{"formula": "GaAlGe", "case": "(110)-oriented film, ≈11-Å-thick layer, indices in the ordered crystal's lattice basis", "xc": "r²SCAN", "calculated Eg [eV]": 0.00}
{"formula": "CsRbAuCl", "sg": "R3m", "xc": "sX-LDA", "calculated Eg [eV]": 2.52}
{"formula": "tetragonal Nb2Ir2In", "sg": "P4/mbm", "xc": "HSE06", "calculated Eg [eV]": 0.00}
{"formula": "tetragonal La2ZnIn(110) slab", "sg": "P4/mmm", "case": "13.3 Å thick film", "xc": "HSE06", "calculated Eg [eV]": 0.00}
{"formula": "monoclinic ordered LaSe0.5S1.5", "sg": "Pc", "xc": "r²SCAN", "calculated Eg [eV]": 0.51}
{"formula": "tetragonal MgPt5Al2(100) slab", "sg": "I4/mmm", "case": "10.0 Å thick film", "xc": "HSE12", "calculated Eg [eV]": 0.00}
{"formula": "ZrIrAs", "sg": "P-62m", "case": "(10-10) surface, 22.7 Å film", "xc": "HSE06", "calculated Eg [eV]": 0.00}
{"formula": "trigonal Hf3NbAl2C2(11-20) slab", "sg": "P3m1", "case": "4.8 Å thick film", "xc": "HISS", "calculated Eg [eV]": 0.00}